- Ca2LiGa3Al4 [P-4m2]: r2SCAN meta-GGA elastic stiffness constant C33 133.1 GPa, elastic stiffness constant C44 45.31 GPa, Poisson's ratio (Voigt–Reuss–Hill average) 0.206, isotropic aggregate VP 5.849 km s⁻¹, polycrystalline transverse sound velocity 3.557 km s⁻¹, ΘD (elastic) 431.7 K